Simulation summary

1. TcMn2B [I-4]: r2SCAN volume 11 Å³/atom